At the rev-vdW-DF2//r2SCAN+rVV10 level, the reaction Al(CH3)3(g) → Al(CH3)2* + CH3* (dissociative adsorption) at two neighbouring top atoms (bare C and bare C) on 4H-SiC (000-1) surface with the remaining sites H-covered (0.98 nm² cell) (remark: not checked against measurements; its electronic state is in doubt) shows an adsorption energy before reaction (negative if bound) of -1.10 eV.
At the DD-RSH-CAM level, substitutional Cu on the Zr site in tetragonal zirconium silicate (I4$_1$/amd) shows a distance from the Cu atom to its nearest neighbour, O (charge +1) of 1.88 Å, a displacement of the Cu atom from the lattice site (charge +1) of 0.48 Å, a distance from the Cu atom to its nearest neighbour, O (charge -2) of 2.10 Å, a displacement of the Cu atom from the lattice site (charge -2) of 0.11 Å, a distance from the Cu atom to its nearest neighbour, O (charge -3) of 2.24 Å and a displacement of the Cu atom from the lattice site (charge -3) of 0.00 Å.